First-principles data

Compound	Space group	System	Method	Remark	Highest Γ-point phonon frequency [cm⁻¹]
NbPd$_{2}$V	P4/mmm	at the lattice parameters of TaNbPd$_{2}$	MACE-MPA-0 (machine-learned potential)	without LO-TO splitting	175
Ca$_{2}$GeI$_{6}$	R$\bar{3}$m	at the lattice parameters of Sr$_{2}$GeI$_{6}$	r2SCAN+D3(BJ)	without LO-TO splitting	217
ordered Ga$_{0.25}$Al$_{0.75}$N	P3m1	-1.2% uniaxial strain parallel to [0001]	GGA-PBEsol	without LO-TO splitting	814
TlSe-type In$_{0.5}$Ga$_{0.5}$Te	-	-	DFT-LDA	without LO-TO splitting	223